Simulation summary

gas-phase reaction NiMe2(tmeda) → NiMe2 + tmeda, tmeda: tetramethylethylenediamine | a collision-limit estimate on ωB97M-V//PBE0-D3(BJ) (remark: not checked against measurements; unsure, as CCSD(T) disagrees; a ground state's spin is unsure) | common logarithm of an upper bound on the high-pressure-limit rate constant in s⁻¹ at 200 °C: 2.3 | common logarithm of an upper bound on the high-pressure-limit rate constant in s⁻¹ at 300 °C: 5.6 | common logarithm of an upper bound on the high-pressure-limit rate constant in s⁻¹ at 400 °C: 7.8
a-InGaZnO₄ (cooling rate 270 K/ps), O atom (bonded to 1 In, 1 Ga and 2 Zn; 2.62 Å from the defect) at interstitial H (charge -1; as H on metal; nearest metals Zn at 1.7 Å, Zn at 1.7 Å, Zn at 2.4 Å, Zn at 2.5 Å and Zn at 3.0 Å) | HSE06 on r2SCAN geometries (remark: such values missed their lab check; a learned potential made the glass; usually not the lowest form at this charge) | ¹⁷O quadrupolar coupling constant C_Q: 3.88 MHz